Calculated properties

| Crystal | Space group | Case | Functional | Remark | Result |
|---|---|---|---|---|---|
| Sc2ZrN | Immm | - | AM05 | - | density of states within about 0.2 eV of the Fermi energy 0.883 states/eV per atom; ⟨vF⟩ 2.789 10⁵ m/s |
| IrCu | R-3m | - | BEEF-vdW | - | density of states within about 0.2 eV of the Fermi energy 1.258 states/eV per atom; ⟨vF⟩ 3.420 10⁵ m/s; directionally averaged bare plasma frequency 6.677 eV; free-carrier plasma energy in the ab plane 7.382 eV; Drude plasma energy ħω_p along the c axis 4.975 eV; directionally averaged resistivity–mean free path product 5.695 10⁻¹⁶ Ω m² |
| Ti2MoAlN2 | Imm2 | 12 GPa | HISS | - | density of states within about 0.2 eV of the Fermi energy 0.454 states/eV per atom |
| MgLaPd2Si | I-4m2 | - | DFT-HSE06 | - | density of states within about 0.2 eV of the Fermi energy 0.497 states/eV per atom |
| TiRh3 | Pm-3m | - | MS2 | - | density of states within about 0.2 eV of the Fermi energy 0.770 states/eV per atom; ⟨vF⟩ 4.442 10⁵ m/s |
| Hf3TaCN3 | Pm-3m | using the Hf3ZrCN3 cell parameters | DFT-r2SCAN | - | density of states within about 0.2 eV of the Fermi energy 0.307 states/eV per atom |
| MoSi2C3 | P3m1 | - | DFT-r2SCAN | - | density of states within about 0.2 eV of the Fermi energy 0.217 states/eV per atom; directionally averaged bare plasma frequency 2.475 eV; free-carrier plasma energy in the ab plane 2.902 eV; Drude plasma energy ħω_p along the c axis 1.240 eV; directionally averaged resistivity–mean free path product 29.81 10⁻¹⁶ Ω m²; resistivity–mean free path product in the basal plane 21.62 10⁻¹⁶ Ω m² |
| HfGa2 | Cmcm | - | DFT (LDA) | - | density of states within about 0.2 eV of the Fermi energy 0.512 states/eV per atom |
| CrO | P42/mmc | - | DFT-PBEsol | not the ground state | density of states within about 0.2 eV of the Fermi energy 0.603 states/eV per atom; ⟨vF⟩ 2.743 10⁵ m/s; spin polarization ratio near the Fermi energy 42.70 %; maximum spin magnetic moment on a single atom 2.522 μB |
| Al5N2As2Sb | R3m | - | DFT-PBEsol | doubtful | density of states within about 0.2 eV of the Fermi energy 0.178 states/eV per atom |
| LuScTe | P4/nmm | - | DFT-r2SCAN | - | density of states within about 0.2 eV of the Fermi energy 0.805 states/eV per atom; directionally averaged bare plasma frequency 3.249 eV; free-carrier plasma energy in the ab plane 3.388 eV; Drude plasma energy ħω_p along the c axis 2.952 eV; directionally averaged resistivity–mean free path product 17.50 10⁻¹⁶ Ω m²; resistivity–mean free path product in the basal plane 16.21 10⁻¹⁶ Ω m² |
| Mg6AgZn | I4/mmm | - | DFT-PBEsol | - | density of states within about 0.2 eV of the Fermi energy 0.370 states/eV per atom; shear modulus (VRH average) 15.91 GPa; E_Hill 42.69 GPa; C11 86.51 GPa; C12 12.04 GPa; C13 43.05 GPa |
| ordered In0.5Al0.25Ga0.25S | I-42m | using the In2AlGaSe4 cell parameters | DFT-PBEsol | - | density of states within about 0.2 eV of the Fermi energy 0.122 states/eV per atom |
| MgAlIn2 | I-4m2 | -1.5% biaxial strain in the (001) plane | DFT-HSE06 | - | density of states within about 0.2 eV of the Fermi energy 0.352 states/eV per atom; ⟨vF⟩ 13.77 10⁵ m/s; direction-averaged in-plane stress σip (positive for tension) -1.447 GPa |
| Ti5Pd3 | P4/mmm | - | DFT-r2SCAN | - | density of states within about 0.2 eV of the Fermi energy 0.766 states/eV per atom |
| ZrPt3B | Pm-3m | - | rSCAN | - | density of states within about 0.2 eV of the Fermi energy 0.828 states/eV per atom |
| CoNiCu4 | P4/mmm | - | r2SCAN+rVV10 | - | density of states within about 0.2 eV of the Fermi energy 0.554 states/eV per atom; spin polarization ratio near the Fermi energy -20.57 %; maximum spin magnetic moment on a single atom 1.912 μB |
| BaLa2Se3 | P-3m1 | - | LDA+SOC | - | density of states within about 0.2 eV of the Fermi energy 0.491 states/eV per atom |
| NbGa | Cmmm | - | DFT-PBEsol | - | density of states within about 0.2 eV of the Fermi energy 0.452 states/eV per atom; ⟨vF⟩ 5.353 10⁵ m/s; shear modulus (VRH average) 58.46 GPa; E_Hill 156.1 GPa; directionally averaged bare plasma frequency 5.642 eV; directionally averaged resistivity–mean free path product 10.39 10⁻¹⁶ Ω m² |
| Ti3Cu2 | I4/mmm | 4 GPa | optPBE-vdW | - | density of states within about 0.2 eV of the Fermi energy 1.064 states/eV per atom |
| IrCu2 | C2/m | - | PBEsol+SOC | - | density of states within about 0.2 eV of the Fermi energy 1.026 states/eV per atom |
| VSTe | P3m1 | - | LDA (VWN) | - | density of states within about 0.2 eV of the Fermi energy 0.798 states/eV per atom; spin polarization ratio near the Fermi energy -0.84 %; maximum spin magnetic moment on a single atom 0.805 μB |
| In2Te | R-3m | 2 GPa | DFT-PBEsol | - | density of states within about 0.2 eV of the Fermi energy 0.349 states/eV per atom |
| Sr2NiZnN | P4/mmm | - | DFT-HSE06 | - | density of states within about 0.2 eV of the Fermi energy 0.622 states/eV per atom; shear modulus (VRH average) 22.20 GPa; E_Hill 59.04 GPa; C11 94.52 GPa; C12 14.23 GPa; C13 49.71 GPa |